Q: What does r²SCAN+D3(BJ) give for BiIn3ZnTe4 (P1)?
A: The average volume per atom is 34.6 Å³ per atom.